1. YAgOSe [No. 129]: r2SCAN 4p-projected electron count per Se site in the occupied bands 4.9, selenium 4p band centre (filled states only, valence band top at zero) -2.32 eV
2. Ti3Ir2CuGa2Al [No. 38]: r2SCAN D(EF) with spin-orbit interaction 0.24 per eV per atom